Computed values

Compound & Space group & Case & Theory & Remark & Result \\
\hline
a-InGaZnO$_{4}$ (cooling rate 3 K/ps) & - & Zn atom (bonded to 4 O; 3.74 Å from the defect) at an O vacancy holding two H (charge +2; as one H on metal and a hydroxyl; the missing O was bonded to 3 In and 1 Zn; nearest metals In at 2.1 Å, In at 2.1 Å, In at 2.6 Å, Zn at 2.7 Å and Ga at 3.2 Å) & DFT-r2SCAN & such values missed their lab check; a learned potential made the glass & ⁶⁷Zn quadrupole coupling constant (C_Q) -25.4 MHz; EFG tensor asymmetry 0.56 \\
diamond cubic Si & Fd$\bar{3}$m & substitutional Al impurity neighboring a substitutional Al impurity, charge -1, spin 1/2, about D3d symmetry, nucleus: Si with 3 Si at 2.34 to 2.35 Å and 1 Al at 2.40 Å, 2.4 Å from the atom with the most spin, mean of 6 alike & DFT-HSE06 & - & local spin population from Voronoi analysis 0.026 electrons; s-orbital spin population in the atom's PAW sphere 0.001 electrons; p-orbital spin population in the atom's PAW sphere 0.007 electrons; atomic d spin population ρ$_{d}$ (PAW sphere) 0.002 electrons \\
beta-Si$_{3}$N$_{4}$ & P6$_{3}$/m & H interstitial neighboring Ti at the Si position, charge -1, Cs symmetry, local vibrational mode: the 2nd highest of 8 & RPBE at r2SCAN's lattice & - & harmonic vibrational wavenumber 1614 cm⁻¹ \\
breaking of the Si-O bond in a cluster model of SiO$_{2}$, Si(OH)$_{3}$-OSi(OH)F$_{2}$, on reaction with HF$_{2}$⁻ in the aqueous phase & - & explicit solvation by 3 further H2O, 1 mol dm⁻³ etchant, by an associative mechanism & B3LYP-D4/C-PCM & this method missed its lab check & increase in Gibbs energy at 25 °C across the pair of points setting the barrier in ωB97M-V 32.6 kJ mol⁻¹ \\
Zn-doped wurtzite Al$_{0.67}$Sc$_{0.33}$N with 12.5% cation substitution and compensating N vacancies on 4.17% of N sites & - & fully relaxed, one Al$_{26}$Sc$_{16}$Zn$_{6}$N$_{46}$ SQS, uniform switching through the layered hexagonal (P6_3/mmc) structure & r2SCAN+rVV10 & not checked against measurements & transition-state energy for polarization switching, relative to the initial polar state 46.8 meV per formula unit; energy difference between the reversed and initial states at fixed dopant positions 23.4 meV per formula unit \\
fluorinated ($\bar{1}$11) surface of monoclinic ZrO$_{2}$ with 18.0 F atoms per nm² & - & reaction Zr* + 4 F* + CO(g) → Zr vacancy + ZrF4(CO)(g) at a top Zr atom (originally bonded to already come out onto the surface, 6.4 Å from its site, and has 6 F), rebuilt surface, 1.33 nm² simulation cell & r2SCAN+rVV10 & not checked against measurements; the surface has many rebuilt forms, and lower ones may exist; the surface is metastable, as it has a lower form & net reaction energy per atom removed 2.19 eV \\
bare Co(0001) versus methylated amorphous SiO2 (a model of SiOCH), with 2.8 Si-CH3 and 1.4 OH per nm² & - & initial uptake of bis(ethylcyclopentadienyl)ruthenium after the inhibitor acetylacetone (enol) (100 Pa; a full layer wherever it stays), precursor at 10 Pa & transition-state theory on rev-vdW-DF2//r2SCAN+rVV10 (no better than guessing on published processes) & this method missed its lab check on sticking probabilities; first steps on ideal surfaces, not a film's selectivity; one patch of a glass that a learned potential made; the slab may have a lower form; this approach missed its lab check on selectivity; uptake on Co(0001) may be too high; uptake on SiOCH may be too high & log10 of the uptake rate ratio of Co(0001) to SiOCH at 250 °C -6.1; log10 of the uptake rate ratio of Co(0001) to SiOCH at 350 °C -5.8 \\
aqueous acid attack by H$_{3}$O⁺ on cluster-modeled SiO$_{2}$ (Si(OH)$_{3}$-OSiH$_{3}$) with hydrolytic Si-O bond rupture & - & explicit solvation by 2 further H2O, 1 mol dm⁻³ etchant, by an associative mechanism & B3LYP-D4/C-PCM & this method missed its lab check; probably too high, as the hydronium must stay beside the bond & increase in Gibbs energy at 25 °C across the pair of points setting the barrier in ωB97M-V 91.2 kJ mol⁻¹ \\
dangling bond on an As atom back-bonded to one As, one Ga and one In, near the interface between Al$_{2}$O$_{3}$ and In$_{0.5}$Ga$_{0.5}$As(001) terminated by As & - & 1.4 Å into the In0.5Ga0.5As from interface 2, the lower As-terminated (001) face of In0.5Ga0.5As against Al2O3, total charge -1, reaction: As-H + H in a bond of the channel → bare As + H2 & r2SCAN + harmonic transition-state theory & one path at one site in one model; the bonds that change differ from those named; only H's modes are counted; no tunnelling; not checked against measurements & factor by which the forward reaction is faster with hydrogen than with deuterium at 125 °C 3.2; factor by which the forward reaction is faster with hydrogen than with deuterium at 400 °C 2.1; ratio of reverse rate constants for H and D, k$_{r}$(H)/k$_{r}$(D), at 125 °C 3.9; ratio of reverse rate constants for H and D, k$_{r}$(H)/k$_{r}$(D), at 400 °C 2.6 \\
SiO2 on Si(001) & - & Si atom (bonded to 1 O at 1.68 Å and 3 Si at 2.33 to 2.58 Å; 1.4 Å from the defect's centre; 0.7 Å into the Si from the interface) at an O vacancy (charge 0; 0.3 Å into the Si from the interface) in a stack & r2SCAN ΔSCF on HSE06 geometries & atoms' shifts narrowly missed their lab check; one small model of the interface; the frozen core made Si's shifts 12% too large in test molecules & Si 2p CLS vs. the average BE inside defect-free Si 1.15 eV \\
free pair of neutral neon and tungsten atoms & - & lowest-lying state found, classical elastic scattering, repulsive part of the interaction, vs. relative kinetic energy & scalar-relativistic PBE0 & not checked against measurements & diffusion cross section at 100 eV 3.29 Å²; diffusion cross section at 300 eV 1.95 Å²; diffusion cross section at 1000 eV 1.03 Å²; diffusion cross section at 3000 eV 0.514 Å² \\
Si$_{0.5}$Ge$_{0.5}$(100)-(2×1) with the dangling bond of every dimer atom saturated by one H & - & surface Si atom (bonded to Si and 2 Ge, and to O of the adsorbate; level with the adsorbate-free surface's top heavy atom) beside reacted MeCHO (turned into C2H5O (with H from the slab, on Si)), adsorbate coverage of 0.82 per nm² & r2SCAN ΔSCF on r2SCAN+rVV10 geometries & one random arrangement of the alloy; other products may be lower & Si 2p3/2 BE (vs. E$_{vac}$ of the adsorbate-free surface, one-point calibration to experiment) 104.71 eV; XPS chemical shift of Si 2p3/2 from the substrate component 0.75 eV; initial-state contribution to the Si 2p3/2 core-level shift relative to the substrate peak 0.41 eV; final-state contribution to the Si 2p3/2 core-level shift relative to the substrate peak 0.34 eV \\